Calculated properties

At the level of a mean-field microkinetic model on rev-vdW-DF2 (worse than guessing on published processes), the thermal ALD cycle Ir(CH2CHCH2)(CO)3 / purge / O2 / purge for Ir on Ir(211) (doses: 10 Pa for 2 s then 100 Pa for 10 s, with 5 s purges) (remark: this model missed its lab check; every site acts as a step edge in the model; the precursor already loosens a ligand as it lands; the model has no sink for the precursor's carbon, so any that stays limits growth; crowding rests on a rough rule; by-products leave only because the model's crowding weakens their binding; unlimited, CVD-like growth from an endless supply of gas, with solid C favoured; the outcome rests on a by-product's vapour pressure, which is very unsure) shows a net Ir gain per ALD cycle at a substrate temperature of 400 °C of 180 atoms/nm². At the rev-vdW-DF2 on r2SCAN+rVV10 geometries level, the reaction Ge-Se + HBr → Ge-Br + H-Se of one molecule with one Ge-Se bond in GeSe2 with an amorphous structure (at one 2.39 Å bond picked for a low transition state, with the attacked Ge bonded to 4 Se, and the leaving Se to 2 Ge at an angle of 103° to the bond) (remark: barely checked against measurements; a learned potential made the glass; probably about 0.2 eV too low, to judge by coupled cluster on molecules; the highest of 3 saddles; a higher saddle may lie on the way; counted from a lower form of the glass) shows a barrier height ΔE‡ relative to the infinitely separated molecule and glass of 0.05 eV. At the HISS level, H at an interstitial site in amorphous In-Ga-Sn oxide (In:Ga:Sn = 4:1:1 at. ratio) (155-atom sample no. 2) (remark: a learned potential made the glass; the activation energy is too high, to judge by measurements on In-Ga-Zn oxides) shows an activation energy for long-range migration out of the deepest trap site, charge +1 of 1.39 eV. At the r2SCAN with semicore states level, a Ga atom (bonded to 5 O at 1.88 to 1.97 Å) in glassy Ga2O3 (defect-free, quenched sample 7) (remark: such values missed their lab check; a learned potential made the glass) shows a quadrupole interaction constant C_Q of the ⁷¹Ga nucleus of 14.5 MHz. According to r2SCAN+rVV10//rev-vdW-DF2, adsorbed H2O on Mo(110) with preadsorbed C6H6 at 1.7 per nm² (1.75 nm² cell) (remark: the same calculation in rev-vdW-DF2 missed its lab check on clean surfaces) has a ΔE_ads (negative for stable adsorption) of -0.72 eV. According to r2SCAN ΔSCF on r2SCAN+rVV10 geometries, a surface Pd atom (bonded to 9 Pd, and to Cl of the adsorbate; 0.1 Å above the adsorbate-free surface's top heavy atom; one of 6 alike) beside the adsorbed product of the step TiCl4 → TiCl3* + Cl* on Pd(111) (clean surface) (coverage 0.95 per nm²) (remark: its lab check passed, but had no case like this; the product may have lower forms) has a Pd 3d5/2 binding energy (referenced to the Fermi level, calibrated to one measured line) of 334.88 eV, a Pd 3d5/2 binding energy shift relative to the substrate peak of -0.20 eV, an initial-state term of ΔE_B(Pd 3d5/2) relative to the substrate line of -0.36 eV and a core-hole screening contribution to the Pd 3d5/2 BE shift relative to the substrate signal of 0.16 eV. According to detailed balance with unit sticking on rev-vdW-DF2, Al(Me-amd)(CH3)2* on Al-terminated RuAl(100) (Me-amd: N,N'-dimethylacetamidinate) (remark: this method missed its lab check on binding energies) has a log10(k_d/s⁻¹) for desorption at 200 °C of 2.9. At the r2SCAN+rVV10 on rescaled r2SCAN geometries level, O_{i} in PtAl2 [Fm-3m] (under 1 bar each of H2O and H2, if no compound forms) (remark: not checked against measurements; the lowest interstitial has a host atom off its site, which may take a high barrier to reach; in the undisturbed crystal it would dissolve less, bind to vacancies more strongly and perhaps move faster; beyond the dilute limit, so only a formal value) shows a log10 of the oxygen solubility (atoms per host atom) at 100 °C of 1.4, a log10 of the oxygen solubility (atoms per host atom) at 400 °C of 0.5 and a log10 of the oxygen solubility (atoms per host atom) at 800 °C of 0.3.